Computed values

| Crystal | Symmetry | System | lab value | Method | Remark | Result |
|---|---|---|---|---|---|---|
| hexagonal SrPtAs | P6$_{3}$/mmc | - | - | PET-OMat-S (machine-learned potential) | - | lowest optical phonon frequency at Γ (imaginary shown as negative) 48.13 cm⁻¹ |
| TaNbP2 | Imm2 | +3% biaxial strain in the (001) plane | - | rev-vdW-DF2 | - | lowest optical phonon frequency at Γ (imaginary shown as negative) 141.1 cm⁻¹ |
| tetragonal InGa$_{2}$As$_{3}$ | I-4m2 | under biaxial strain of -1.2% in the (001) plane | - | GGA-PBEsol | - | lowest optical phonon frequency at Γ (imaginary shown as negative) 53.39 cm⁻¹ |
| rhombohedral Pb$_{2}$SeTe | R-3m | pressure: 2 GPa | - | GGA-PBEsol | - | lowest optical phonon frequency at Γ (imaginary shown as negative) 61.40 cm⁻¹ |
| trigonal LaYO$_{3}$ (lanthanum yttrium oxide) | P3m1 | - | - | GGA-PBEsol | - | lowest optical phonon frequency at Γ (imaginary shown as negative) 119.6 cm⁻¹; average ε$_{∞}$ 4.714; isotropically averaged refractive index n(λ → ∞) 2.171; linear birefringence (e-ray index minus o-ray index) -0.039 |
| trigonal Nb$_{2}$SSe$_{3}$ | P3m1 | - | - | GFN1-xTB (tight binding) | - | lowest optical phonon frequency at Γ (imaginary shown as negative) -38.27 cm⁻¹ |
| monoclinic Nb$_{4}$AsP$_{3}$ | C2 | - | - | PET-OMat-S (machine-learned potential) | - | lowest optical phonon frequency at Γ (imaginary shown as negative) 144.2 cm⁻¹ |
| orthorhombic Zr$_{2}$SiGe | Pmmm | - | - | PET-MAD-S 1.6 (machine-learned potential) | - | lowest optical phonon frequency at Γ (imaginary shown as negative) -46.01 cm⁻¹ |
| rhombohedral AgCrTe$_{2}$ | R3m | (0001) in-plane biaxial strain of +3%, no out-of-plane cell relaxation | - | GGA-PBE | - | lowest optical phonon frequency at Γ (imaginary shown as negative) 48.87 cm⁻¹ |
| rhombohedral InVC$_{2}$ | R3m | - | - | PET-OMat-S (machine-learned potential) | - | lowest optical phonon frequency at Γ (imaginary shown as negative) 120.3 cm⁻¹ |
| 2H-SiC | P63mc | -1% biaxial strain in the (0001) plane | unstrained SiC (2H, P63mc): electronic permittivity 6.84 (along c) | GGA-PBEsol | - | lowest optical phonon frequency at Γ (imaginary shown as negative) 252.7 cm⁻¹; average ε$_{∞}$ 7.125 |
| Ba2HfO4 | I4/mmm | -3% uniaxial strain along [001], other dimensions held | - | PET-OMat-S (machine-learned potential) | - | lowest optical phonon frequency at Γ (imaginary shown as negative) 90.92 cm⁻¹ |
| chalcopyrite silver indium selenide | - | - | - | LDA | - | lowest optical phonon frequency at Γ (imaginary shown as negative) 27.87 cm⁻¹ |
| Cs2PdI6 | I4/mmm | - | - | GGA-PBEsol | - | lowest optical phonon frequency at Γ (imaginary shown as negative) 13.38 cm⁻¹ |
| ScGaN2O8 | P-4 | - | - | GGA-PBEsol | - | lowest optical phonon frequency at Γ (imaginary shown as negative) -39.23 cm⁻¹ |
| monoclinic Li$_{4}$ZrCO$_{6}$ | C2 | - | - | MACE-MPA-0 (machine-learned potential) | - | lowest optical phonon frequency at Γ (imaginary shown as negative) -75.98 cm⁻¹ |
| trigonal InAlN$_{2}$ | P3m1 | under biaxial strain of +2% in the (0001) plane | - | PET-OMat-S (machine-learned potential) | - | lowest optical phonon frequency at Γ (imaginary shown as negative) 155.1 cm⁻¹ |
| tetragonal SiGe$_{3}$ | P-4m2 | under biaxial strain of +2.4% in the (001) plane | - | SevenNet-l3i5 (machine-learned potential) | - | lowest optical phonon frequency at Γ (imaginary shown as negative) 102.8 cm⁻¹ |
| monoclinic HfW$_{3}$Si$_{3}$Ge | Pm | - | - | PET-OMat-S (machine-learned potential) | - | lowest optical phonon frequency at Γ (imaginary shown as negative) 93.82 cm⁻¹ |
| tetragonal Th$_{2}$BiO$_{2}$I | P4mm | - | - | r²SCAN | doubtful: it relaxed to a cell whose proportions differ from the given one's by over 8% | lowest optical phonon frequency at Γ (imaginary shown as negative) 53.13 cm⁻¹ |
| monoclinic TaSbSe$_{5}$ | Pm | - | - | GGA-PBEsol | doubtful: it relaxed to a cell whose proportions differ from the given one's by over 8% | lowest optical phonon frequency at Γ (imaginary shown as negative) -40.17 cm⁻¹ |
| rhombohedral BiSb (bismuth antimonide) | R3m | uniaxial strain ∥ [0001]: +4.5%, transverse dimensions constant | - | MACE-MPA-0 (machine-learned potential) | doubtful: it relaxed to a cell whose proportions differ from the given one's by over 8% | lowest optical phonon frequency at Γ (imaginary shown as negative) 107.0 cm⁻¹ |
| wurtzite aluminum phosphide | P6$_{3}$mc | - | - | LDA | - | lowest optical phonon frequency at Γ (imaginary shown as negative) 99.83 cm⁻¹ |
| trigonal W$_{2}$Mo | P-3m1 | - | - | PET-OMat-S (machine-learned potential) | - | lowest optical phonon frequency at Γ (imaginary shown as negative) 159.1 cm⁻¹ |
| rhombohedral InGaAsSb | R3m | - | - | PET-OMat-S (machine-learned potential) | - | lowest optical phonon frequency at Γ (imaginary shown as negative) 40.19 cm⁻¹ |
| cubic Hg$_{3}$P$_{2}$ (mercury(II) phosphide) | Pn-3m | - | - | MACE-MPA-0 (machine-learned potential) | - | lowest optical phonon frequency at Γ (imaginary shown as negative) -31.62 cm⁻¹ |
| MgSnN2 | P3m1 | - | - | PET-OMAD-S (machine-learned potential) | - | lowest optical phonon frequency at Γ (imaginary shown as negative) 128.5 cm⁻¹ |
| tetragonal SrCaZr$_{2}$O$_{6}$ | P4/mmm | - | - | rigid-ion Morse (force field) | - | lowest optical phonon frequency at Γ (imaginary shown as negative) -176.3 cm⁻¹ |
| orthorhombic Ga$_{3}$AlAs$_{4}$ | Pmm2 | under biaxial strain of +2% in the (100) plane | - | PET-OMAD-S (machine-learned potential) | - | lowest optical phonon frequency at Γ (imaginary shown as negative) 68.34 cm⁻¹ |
| orthorhombic IrCoSi$_{2}$ | Pmn2$_{1}$ | - | - | PET-OMat-S (machine-learned potential) | - | lowest optical phonon frequency at Γ (imaginary shown as negative) 108.3 cm⁻¹ |
| hexagonal LaIr$_{3}$Ge$_{2}$ | P6/mmm | uniaxial strain ∥ [1-100]: +3% | - | GGA-PBEsol | - | lowest optical phonon frequency at Γ (imaginary shown as negative) 46.29 cm⁻¹ |
| rhombohedral Ga$_{2}$TeSe | R3m | under biaxial strain of -2% in the (0001) plane | - | LDA | - | lowest optical phonon frequency at Γ (imaginary shown as negative) 50.70 cm⁻¹ |